Formula	Symmetry	Case	Theory	Remark	Result
ordered ZnSiP0.5As1.5	C2, No. 5	+3% biaxial strain in the (001) plane	DFT-r2SCAN	-	strain-induced change in total energy 17.84 meV/atom; average in-plane stress (tensile positive) 4.414 GPa
NaCu3SSe	P3m1, No. 156	-	DFT-PBEsol	doubtful	low-frequency dielectric constant 13.3
NaCdPS4	I-4, No. 82	-	mBJ	-	CBM effective mass 3.17 m_e
In7Sn2	P-31m, No. 162	-	OFR2	-	density of states within about 0.4 eV of the Fermi energy 0.444 states/eV per atom
NbCd3	Pm-3m	-	PET-OMAD-S (machine-learned potential)	-	bulk modulus 108 GPa
beta-molybdenum digermanide	-	-	PBEsol+DMFT	-	largest long-lived d-shell local moment in the paramagnetic state 0.089 μ_B; instantaneous d-shell moment (maximum over sites) 1.710 μ_B; quasi-particle mass in units of the bare band mass 1.068
Ruddlesden–Popper Cs2PbCl2I2	-	-	DFT-r2SCAN	-	wavenumber of the lowest-lying optical phonon at the Brillouin zone centre (negative if imaginary) 26.38 cm^-1
AgAl	P42/mmc, No. 131	-	DFT-PBEsol	-	phonon-limited in-plane resistivity ρab at room temperature 10.73 μΩ-cm; phonon resistivity ρph parallel to c at room temperature 7.661 μΩ-cm; e-ph coupling constant 0.411; electronic mean free path ℓ at room temperature 11.92 nm
LiPdAu6	I4/mmm, No. 139	-	PET-OMat-S (machine-learned potential)	-	GH 19.94 GPa; VRH Young's modulus 56.62 GPa; second-order elastic constant C11 140.8 GPa; second-order elastic constant C12 104.7 GPa; second-order elastic constant C13 111.1 GPa; second-order elastic constant C33 125.6 GPa
Ba2CuO2F2	I4/mmm, No. 139	-	DFT-r2SCAN	-	V/N 16.0 A^3/atom
Ba2PbS3	P-3m1, No. 164	-	DFT-r2SCAN	-	CBM effective mass 0.40 m_e
NbMoPd	P4/nmm	+2% biaxial strain in the (001) plane	DFT-r2SCAN	-	density of states within about 0.2 eV of the Fermi energy 0.666 states/eV per atom; strain-induced change in total energy 13.45 meV/atom; average in-plane stress (tensile positive) 6.713 GPa
CdHgSe2	P4/mmm	-	SCAN	-	theoretical E_gap 0.00 eV
Pd2AuZn3	P4/mmm, No. 123	-	DFT-PBEsol	-	formation energy per atom -0.45 eV atom⁻¹
TiZrVSe6	R3	-	DFT (LDA)	-	net magnetic moment μ 0.12 μB/atom
Ga2Si2O7	Fd-3m, No. 227	on the lattice of In2Si2O7	DFT-PBEsol	-	wavenumber of the lowest-lying optical phonon at the Brillouin zone centre (negative if imaginary) -146.5 cm^-1